Compound  Case  Theory  Remark  Result
gas-phase reaction Si(allyl)H3 → SiH3 + allyl  -  a collision-limit estimate on ωB97M-V//PBE0-D3(BJ)  not checked against measurements  log10 of an upper bound on the high-pressure rate constant in s⁻¹ at 200 °C -15.7; log10 of an upper bound on the high-pressure rate constant in s⁻¹ at 300 °C -9.8; log10 of an upper bound on the high-pressure rate constant in s⁻¹ at 400 °C -5.7
reaction Ru(chd)* → Ru* + chd* on Ru(10-11)  chd: 1,3-cyclohexadiene  rev-vdW-DF2  this method puts whole depositions too far uphill  ΔE_rxn (species adsorbed separately) -0.17 eV
reaction Ti(NH2)CpCl3* → Ti(HCl)Cp(NH)Cl2* on N/Ti-terminated TiN(100)  -  RPBE//rev-vdW-DF2  no saddle, and the path may rise further; a reactant or product has no intact minimum  energy barrier of the proposed pathway from the adsorbed reactant 2.39 eV
dissociative electron ionisation of isolated WCl5(NCO) (products: WCl5, NCO⁺, 2 e⁻)  -  PBE0-D3(BJ)//ωB97X-D3(BJ)  not checked against measurements  Eth (thermochemical, 0 K) 14.42 eV
decomposition of surface-bound C2H4 to 2 surface-bound CH2 fragments on the Ir(211) facet  -  RPBE//rev-vdW-DF2  -  activation barrier relative to the adsorbed reactant 1.05 eV; apparent activation barrier, referenced to the gas-phase reactant -0.27 eV
beta-silicon nitride  Si_i, overall spin moment 1 μB when the defect charge is -3, 0 μB when it is -4, metastable arrangement when it is -4  HISS  an unsure charge correction; this method missed its lab check  charge-state transition level (-4/-3) referenced to the VBM 6.26 eV; charge-state transition level (-4/-3) under the CBM 0.37 eV
gas-phase dissociative electron attachment e⁻ + SnMe(OH) → Sn(OH) + CH3⁻  -  CCSD(T)//ωB97X-D3(BJ)  not checked against measurements  Eth (thermochemical, 0 K) 2.42 eV
initially bare anatase TiO2(101), after replacing 7.8 O per nm² by 2 F each  removal of one surface atom as TiF4(g), 1.16 nm² cell  RPBE//r2SCAN+rVV10  not checked against measurements; a rebuilt layer, which a real surface needn't reach; an upper bound  energy cost of removal at the easiest site found, with any ligands abstracted from the surface 0.00 eV